PBEsol+DMFT predicts that SrPdPO5 (space group C2/c) has a largest lasting moment of a d shell in the paramagnet of 0.938 μB and a largest instantaneous moment of a d shell of 1.268 μB.

r2SCAN meta-GGA predicts that potassium iron arsenide (KFeAs) (space group P4/nmm, #129) has a density of states within about 0.4 eV of the Fermi level of 0.741 states/eV per atom, a spin polarisation near the Fermi level of -14.30 % and a largest spin moment on one atom of 1.977 μB.

SevenNet-0 (machine-learned potential) predicts that strontium titanium oxide (Sr$_{4}$Ti$_{4}$O$_{11}$) (space group Pmm2, #25) has a volume of 13.0 Å³ per atom.

HSE06+D3(BJ) gives a sheet of SbSeCl (space group P3m1) (2 layers) (remark: doubtful) an electron affinity of 4.27 eV.

DFT (PBEsol) predicts that a Se-on-Sc substitution ($\mathrm{Se_{Sc}}$) in thortveitite-type O$_{7}$Sc$_{2}$Si$_{2}$ (site fraction 1/8) has a net spin moment of the cell of 1 μB and a largest spin moment on one atom of 0.289 μB.

MACE-MPA-0 (machine-learned potential) predicts that AsCd$_{2}$Mg$_{2}$Te$_{7}$Zn$_{4}$ (space group P1, #1) (near configuration) has an interaction energy of the pair (negative for attraction) of 0.289 eV.

MACE-MPA-0 (machine-learned potential) gives sodium lithium iridium oxide (Na$_{2}$Li$_{2}$IrO$_{4}$) (space group C2/m, #12) a volume of 11.8 Å³ per atom.

r2SCAN meta-GGA gives a Sr-on-K substitution ($\mathrm{Sr_{K}}$) (18-fold site) in potassium palladium oxide (K$_{2}$PdO$_{2}$) (space group Cmc2$_{1}$, #36) (site fraction 1/12) a lattice constant a of 3.189 Å, a lattice constant b of 10.66 Å, a lattice constant c of 9.684 Å, a mean distance from the doped site to its 2 nearest neighbours of 2.461 Å and a change in volume per atom of -0.333 %.

r2SCAN+SOC predicts that a Pd-on-Au substitution ($\mathrm{Pd_{Au}}$) (5-fold site) in La-Au-In compound LaAu$_{3}$In$_{4}$ (space group P4/mmm, #123) (site fraction 1/12) has a density of states within about 0.4 eV of the Fermi level of 0.415 states/eV per atom.

HLE17 gives a neutral Rh vacancy in RhAuCu4 (space group F-43m) (24-atom cell) a density of states within about 0.4 eV of the Fermi level of 0.343 states/eV per atom.

optB86b-vdW predicts that a neutral S vacancy in chalcopyrite CuTlS2 (space group I-42d) (32-atom cell, from the pure elements) (remark: doubtful: it includes the strain energy of another functional's geometry) has a formation energy of 0.92 eV.

DFT (PBEsol) gives CoPS(100) (space group Pca2$_{1}$, #29) (8.0 Å thick) a work function of 4.93 eV.

HSE06 hybrid DFT gives a (010)-oriented film of ordered Mg$_{0.5}$Hg$_{0.5}$S (≈9-Å-thick layer with the outermost Hg substituted by Zn, indices in the ordered crystal's lattice basis) an ionization energy of 6.70 eV.

DFT (PBEsol) predicts that SmAu2Si2 (space group I4/mmm) has a magnetic moment of 1.14 μB per atom.

HSE06 hybrid DFT predicts that nickel indium phosphide (Ni$_{5}$InP) (space group P4/mmm, #123) has a density of states within about 0.4 eV of the Fermi level of 0.170 states/eV per atom.

DFT-LDA predicts that the Ti-Ru-Ir-Sn compound TiRuIrSn (space group Imm2, #44) has a density of states within about 0.4 eV of the Fermi level of 0.395 states/eV per atom.

MACE-MPA-0 (machine-learned potential) gives a Mn-on-Nb substitution ($\mathrm{Mn_{Nb}}$) (6-fold site) in niobium silicide (Nb$_{3}$Si$_{2}$) (space group P4/mbm, #127) (site fraction 1/18) a substitution energy of 1.23 eV.

r2SCAN meta-GGA gives the Nb-Mo-Pt-Al compound NbMo$_{2}$Pt$_{4}$Al$_{4}$ (space group Cm, #8) a lattice constant a of 9.265 Å, a lattice constant b of 3.875 Å and a lattice constant c of 9.511 Å.

N12 gives the (010) surface of hafnium niobium nickel silicide (HfNbNiSi$_{2}$) (space group C2/m, #12) (5.7 Å thick) a work function of 4.07 eV.

optB88-vdW gives a neutral Zr vacancy in HfZrSe2Te2 (space group P-3m1) (48-atom cell) (remark: doubtful: the cell, or its vacuum, may be too small for this result) a density of states within about 0.4 eV of the Fermi level of 0.218 states/eV per atom.

PET-MAD-S 1.6 (machine-learned potential) predicts that the Nb-Ag compound Nb$_{3}$Ag$_{2}$ (space group I4/mmm, #139) (remark: without LO-TO splitting) has a highest zone-center phonon of 213 cm⁻¹.

vdW-DF2 gives neutral C at an interstitial site ($\mathrm{C_{i}}$) in Mg-Ni-Sn compound Mg$_{14}$NiSn (space group P$\bar{6}$m2, #187) (32 atoms per supercell, pure elements as reference) (remark: doubtful: it includes the strain energy of another functional's geometry) a formation energy of 0.33 eV.

AM05 gives scandium selenide (Sc$_{3}$Se) (space group Cmcm, #63) a density of states within about 0.4 eV of the Fermi level of 1.079 states/eV per atom.

PBEsol+DMFT gives a neutral vacancy on the Sn sublattice ($\mathrm{V_{Sn}}$) in Ta-Fe-Sn compound TaFe$_{2}$Sn (space group Fm$\bar{3}$m, #225) (32 atoms/cell) (remark: not the ground state) a largest lasting moment of a d shell in the paramagnet of 1.308 μB and a largest instantaneous moment of a d shell of 2.146 μB.